crystal, symmetry, case, theory, remark, result
IGZO, #10, "N substitutional on O adjacent to a Zn monovacancy, cation-ordered structure, O site coordinated by 2 Ga + 2 Zn, average distance 1.99 Å, total magnetic moment 1 μB for q = +2 and 2 μB for q = +1, metastable configuration for q = +2", DD-r2SCAN + one-dimensional multiphonon theory with HSE06 coupling, "the same atoms are lower as another defect; the carrier changes its orbital on the way; from an extrapolated curve; other routes probably dominate; such values missed their lab check badly, and real capture can be far faster", direct MPE electron capture cross section at room temperature (initial charge +2) 3.5e-16 cm²
diamond cubic Si, Fd-3m, "Ge on Si's site next to interstitial Si, net spin 1 μB at charge +1 and 0 μB at charge 0, in a metastable form at charge 0", r2SCAN + one-dimensional multiphonon theory with HSE06 coupling, "one charge is never the lowest (negative U); it has rearranged away from the named sites; the carrier changes its orbital on the way; one vibration describes it poorly; from an extrapolated curve; other routes probably dominate; such values missed their lab check badly, and real capture can be far faster", direct MPE electron capture cross section at room temperature (initial charge +1) 2.2e-14 cm²
zinc oxide, -, "Mo substitutional on Zn, spin-polarized, total moment 1 μB at charge state +3 and 2 μB at charge state +2", HSE06 + one-dimensional multiphonon theory, "from an extrapolated curve; other routes probably dominate; the repulsion is overstated; such values missed their lab check badly, and real capture can be far faster", "hole capture cross section by direct multiphonon emission at room temperature for the defect in charge state +2 5.2e-23 cm²; hole capture cross section by direct multiphonon emission at 150 K for the defect in charge state +2 1.6e-24 cm²; hole capture cross section by direct multiphonon emission at 450 K for the defect in charge state +2 2.5e-22 cm²; direct multiphonon rate coefficient for hole capture at room temperature into the defect with initial charge q = +2 4.7e-16 cm³/s; Ea(σp) near 300 K, q = +2 before capture 0.11 eV"
alpha-aluminum oxide, #167, "Na substitutional on Al, spin-polarized, total moment 2 μB at charge state 0 and 1 μB at charge state -1", HISS + one-dimensional multiphonon theory with HSE06 coupling, "the carrier changes its orbital on the way; from an extrapolated curve; near or past the s-wave limit, so it only shows fast capture; such values missed their lab check badly, and real capture can be far faster", hole capture cross section by direct multiphonon emission at room temperature for the defect in charge state -1 1.1e-13 cm²
indium phosphide, -, "In-on-P antisite defect, spin-polarized, total moment 2 μB at charge state +2 and 3 μB at charge state +1", r2SCAN + one-dimensional multiphonon theory with HSE06 coupling, "the spin is unsure; from an extrapolated curve; other routes probably dominate; such values missed their lab check badly, and real capture can be far faster", direct MPE electron capture cross section at room temperature (initial charge +2) 2.9e-20 cm²
gallium nitride, -, "Be substitutional on Ga adjacent to a Mg substitutional on Ga, spin-polarized, total moment 1 μB at charge state -1 and 0 μB at charge state -2", HISS + one-dimensional multiphonon theory with HSE06 coupling, "the pair isn't bound at some charges; from an extrapolated curve; near or past the s-wave limit, so it only shows fast capture; such values missed their lab check badly, and real capture can be far faster", hole capture cross section by direct multiphonon emission at room temperature for the defect in charge state -2 1.4e-13 cm²
4H-silicon carbide, -, "P substitutional on C adjacent to interstitial C, at a hexagonal (h) C lattice site, total spin moment 0 μB in the +3 charge state and 1 μB in the +2 charge state, a metastable rather than ground state in the +2 charge state", r2SCAN + one-dimensional multiphonon theory with HSE06 coupling, "it has rearranged away from the named sites; the pair isn't bound at some charges; the repulsion is overstated; depends on where the coupling is taken; such values missed their lab check badly, and real capture can be far faster", hole capture cross section by direct multiphonon emission at room temperature for the defect in charge state +2 6.7e-21 cm²
rutile TiO2, P42/mnm, "vanadium (V, which isn't a vacancy) on Ti's site, net spin 1 μB at charge 0 and 2 μB at charge -1", HSE06 + one-dimensional multiphonon theory, "depends on the cell's size; such values missed their lab check badly, and real capture can be far faster", "direct MPE electron capture cross section at room temperature (initial charge 0) 1.2e-15 cm²; direct MPE electron capture cross section at 150 K (initial charge 0) 1.9e-15 cm²; direct MPE electron capture cross section at 450 K (initial charge 0) 8.4e-16 cm²; Cn (300 K, direct multiphonon capture, defect charge q = 0 before capture) 1.4e-08 cm³/s; Eσ for electron capture near 300 K, initial charge state q = 0 -0.02 eV"
β-Ga2O3, C2/m, "Ta on Ga's site, on the Ga site with 6 O neighbours at a mean 2.00 Å, net spin 0 μB at charge +2 and 1 μB at charge +1", HSE06 + one-dimensional multiphonon theory, "from an extrapolated curve; other routes probably dominate; such values missed their lab check badly, and real capture can be far faster", "direct MPE electron capture cross section at room temperature (initial charge +2) 9.7e-15 cm²; direct MPE electron capture cross section at 150 K (initial charge +2) 6.1e-15 cm²; direct MPE electron capture cross section at 450 K (initial charge +2) 1.4e-14 cm²; Cn (300 K, direct multiphonon capture, defect charge q = +2 before capture) 2.2e-07 cm³/s; Eσ for electron capture near 300 K, initial charge state q = +2 0.03 eV"
zinc-blende SiGe, F-43m, "vacancy of Si next to interstitial F, an ordered alloy, net spin 1 μB at charge 0 and 2 μB at charge -1", r2SCAN + one-dimensional multiphonon theory with HSE06 coupling, "the same atoms are lower as another defect; the spin is unsure; from an extrapolated curve; other routes probably dominate; such values missed their lab check badly, and real capture can be far faster", hole capture cross section by direct multiphonon emission at room temperature for the defect in charge state -1 1.4e-18 cm²
magnesium oxide, -, "Fe substitutional on Mg, spin-polarized, total moment 4 μB at charge state 0 and 3 μB at charge state -1", HISS + one-dimensional multiphonon theory with HSE06 coupling, "the carrier changes its orbital on the way; other routes probably dominate; such values missed their lab check badly, and real capture can be far faster", direct MPE electron capture cross section at room temperature (initial charge 0) 1.7e-19 cm²
bixbyite In2O3, Ia-3, "interstitial F next to interstitial H, net spin 1 μB at charge +1 and 0 μB at charge 0", DD-r2SCAN + one-dimensional multiphonon theory with HSE06 coupling, "the host also self-traps holes; from an extrapolated curve; such values missed their lab check badly, and real capture can be far faster", hole capture cross section by direct multiphonon emission at room temperature for the defect in charge state 0 8.4e-15 cm²
rhombohedral perovskite LAO, -, "Mn substitutional on Al, spin-polarized, total moment 4 μB at charge state 0 and 5 μB at charge state -1", r2SCAN + one-dimensional multiphonon theory with HSE06 coupling, "from an extrapolated curve; other routes probably dominate; such values missed their lab check badly, and real capture can be far faster", hole capture cross section by direct multiphonon emission at room temperature for the defect in charge state -1 2.6e-23 cm²
rutile germania, #136, "Cd substitutional on Ge, spin-polarized, total moment 1 μB at charge state -1 and 0 μB at charge state -2", HISS + one-dimensional multiphonon theory with HSE06 coupling, "from an extrapolated curve; other routes probably dominate; such values missed their lab check badly, and real capture can be far faster", hole capture cross section by direct multiphonon emission at room temperature for the defect in charge state -2 5.6e-22 cm²
sinoite (disilicon dinitride oxide), -, "Ge substitutional on Si, spin-polarized, total moment 0 μB at charge state 0 and 1 μB at charge state -1", DD-r2SCAN + one-dimensional multiphonon theory with HSE06 coupling, "one charge is never the lowest (negative U); from an extrapolated curve; such values missed their lab check badly, and real capture can be far faster", direct MPE electron capture cross section at room temperature (initial charge 0) 1.8e-16 cm²
C, Fd-3m, "vacancy of C next to a vacancy of C, net spin 0 μB at charge +2 and 1 μB at charge +1", DD-r2SCAN + one-dimensional multiphonon theory with HSE06 coupling, "such values missed their lab check badly, and real capture can be far faster", hole capture cross section by direct multiphonon emission at room temperature for the defect in charge state +1 3.6e-20 cm²